1. Ni(C$_2$H$_8$N$_2$)(C$_2$O$_4$) (C2/m): DFT-HSE06 high-frequency dielectric constant ε$_∞$ 2.67, refraction index 1.63, n$_{max}$ − n$_{min}$ 0.182, normal-incidence reflectance below the band gap 0.058, clamped-ion polarisability 13.4 Å³ per formula unit
2. Zn$_4$O$_3$S (I$\bar{4}$2m), conduction electrons: HSE06 + spin-orbit coupling thermoelectric power at 900 K and a carrier density of 1e+18 cm⁻³ -446 uV/K, thermoelectric power at 900 K and a carrier density of 1e+19 cm⁻³ -253 uV/K, thermoelectric power at 900 K and a carrier density of 1e+20 cm⁻³ -96 uV/K